| Compound | Space group | Functional | Remark | E_f [eV per atom] |
|---|---|---|---|---|
| Ag2MnSnSe4 | I-42m | DFT (PBEsol) | - | -0.21 |
| vanadium tetraphosphide (VP4) | C2/m | rSCAN | doubtful: it includes the strain energy of another functional's geometry | -0.39 |